Simulation summary

Task: estimate the r2SCAN result for Sc2FeAl4Si2 (I4/mmm).
Answer: formation enthalpy -0.48 eV per atom

Task: estimate the r2SCAN+rVV10 result for SbI3Cl8 (P-1).
Answer: formation enthalpy -0.60 eV per atom

Q: What does r2SCAN+rVV10 give for orthorhombic EuRb2Cl5 (Pnma)?
A: The formation enthalpy is -2.40 eV per atom.

Q: What does r2SCAN give for tetragonal Cu6ScSi2 (P4/mmm)?
A: The formation enthalpy is -0.26 eV per atom.

Q: What does r2SCAN give for beta-barium pentafluoroaluminate?
A: The formation enthalpy is -4.07 eV per atom.

Q: What does r2SCAN+rVV10 give for Cs2InP (Amm2)?
A: The formation enthalpy is -0.41 eV per atom.

Q: What does r2SCAN give for tetragonal Cu2SrP4 (I4/mmm)?
A: The formation enthalpy is -0.46 eV per atom.

Task: estimate the r2SCAN result for NiAuIn2 (Imm2).
Answer: formation enthalpy -0.16 eV per atom

Task: estimate the r2SCAN+rVV10 result for orthorhombic NbCs5S4Br2 (Amm2).
Answer: formation enthalpy -1.62 eV per atom

Q: What does r2SCAN give for hexagonal ZrSrSi3O9 (P-6c2)?
A: The formation enthalpy is -3.27 eV per atom.

Q: What does r2SCAN give for Sc2NiRh5B2 (P4/mbm)?
A: The formation enthalpy is -0.75 eV per atom.

Task: estimate the r2SCAN result for cubic Ag3Li4NaF12 (Im-3).
Answer: formation enthalpy -2.22 eV per atom

Q: What does r2SCAN give for orthorhombic Al4Ba7Si9 (Fmm2)?
A: The formation enthalpy is -0.47 eV per atom.

Task: estimate the r2SCAN result for double perovskite NbEuBa2O6 (Fm-3m).
Answer: formation enthalpy -3.18 eV per atom

Q: What does r2SCAN give for Ca2TiO4 (P21/c)?
A: The formation enthalpy is -3.33 eV per atom.

Task: estimate the r2SCAN result for monoclinic Pu2C2Br (C2/c).
Answer: formation enthalpy -0.86 eV per atom

Task: estimate the r2SCAN result for monoclinic Cu3KTe2 (C2/m).
Answer: formation enthalpy -0.40 eV per atom

Task: estimate the r2SCAN result for V4AlC2S (P-6m2).
Answer: formation enthalpy -0.70 eV per atom

Task: estimate the r2SCAN result for tetragonal RhCo2Si2 (P4/mbm).
Answer: formation enthalpy -0.41 eV per atom

Q: What does r2SCAN give for tetragonal Al2Pt9Co (P4/mmm)?
A: The formation enthalpy is -0.52 eV per atom.

Task: estimate the r2SCAN+rVV10 result for monoclinic Bi2Y4PTe (P2/m).
Answer: formation enthalpy -1.42 eV per atom

Q: What does r2SCAN+rVV10 give for monoclinic C2H8Cl2N4NiS2 (Cc)?
A: The formation enthalpy is -0.40 eV per atom.

Task: estimate the r2SCAN+U result for monoclinic YbUP2O8 (C2).
Answer: formation enthalpy -3.13 eV per atom

Task: estimate the r2SCAN+rVV10 result for monoclinic Sn2Ba3Sb4 (C2/m).
Answer: formation enthalpy -0.83 eV per atom

Q: What does r2SCAN+rVV10 give for C3H10Cd2N2Se2 (Cmc21)?
A: The formation enthalpy is -0.32 eV per atom.

Q: What does r2SCAN give for monoclinic AlZnNi3La (P2/m)?
A: The formation enthalpy is -0.41 eV per atom.

Q: What does r2SCAN give for rhombohedral Zn14Co3Gd2 (R-3m)?
A: The formation enthalpy is -0.23 eV per atom.

Task: estimate the r2SCAN result for monoclinic Ho2PmLi3S6 (C2/m).
Answer: formation enthalpy -2.11 eV per atom

Task: estimate the r2SCAN result for monoclinic Ga3PdZr2 (Cm).
Answer: formation enthalpy -0.72 eV per atom

Task: estimate the r2SCAN+rVV10 result for monoclinic PtNb2Se6 (C2/m).
Answer: formation enthalpy -0.74 eV per atom

Q: What does r2SCAN give for tetragonal Zn2Rh4FeGe (P4/mmm)?
A: The formation enthalpy is -0.49 eV per atom.

Q: What does r2SCAN give for Rb2C2 (Pnma)?
A: The formation enthalpy is 0.18 eV per atom.